With r2SCAN shifted to the HSE06 gap, we obtain for W2O3(PO4)2 in P21/m a refractive index at long wavelengths of 1.92, an electronic permittivity of 3.70, a refractive index at 589 nm of 1.98, a birefringence at long wavelengths of 0.080, a birefringence at 589 nm of 0.088 and a Abbe number of 25.
With r²SCAN, we obtain for Ti4MoGa3 in I4/mmm a states at the Fermi level of 0.58 per eV per atom.